Crystal, Symmetry, Theory, Surface energy [J/m2]
orthorhombic HgZn3Te4(110), Pmn2_1, r2SCAN+rVV10, 0.34